Computed values

We ran r2SCAN on Sr2ZnNbO6 (P2_1/c, No. 14) and found that its volume is 12.6 Å³ per atom.
We ran r2SCAN+U on Na2FeSnF6 (P1) and found that its volume is 14.0 Å³ per atom.
When As3P (Cmcm) is calculated with r2SCAN, the volume is 20.9 Å³ per atom.
When orthorhombic La<sub>2</sub>BiCuS<sub>5</sub> (Pnma) is calculated with r2SCAN, the volume is 22.9 Å³ per atom.
We ran r2SCAN+rVV10 on monoclinic TlReCl<sub>6</sub> (C2/c) and found that its volume is 26.3 Å³ per atom.
We ran r2SCAN on tetragonal FeNi<sub>15</sub>Al<sub>4</sub> (P4/mmm) and found that its volume is 10.9 Å³ per atom.
When La2Ni2In (P4/mbm) is calculated with r2SCAN, the volume is 22.6 Å³ per atom.
We ran r2SCAN on tetragonal LaHf<sub>2</sub>Pd<sub>9</sub> (P4/mmm) and found that its volume is 16.6 Å³ per atom.
When triclinic La<sub>5</sub>C<sub>2</sub>I<sub>9</sub> (P-1) is calculated with r2SCAN+rVV10, the volume is 35.6 Å³ per atom.
When monoclinic HfTi<sub>2</sub>Ni<sub>3</sub>PdAs<sub>4</sub> (Pm) is calculated with r2SCAN, the volume is 15.5 Å³ per atom.
We ran r2SCAN on Na2SnSiO4(CO3) (P21/m) and found that its volume is 13.1 Å³ per atom.
We ran r2SCAN+rVV10 on La4Sb3Se (P2/c) and found that its volume is 33.1 Å³ per atom.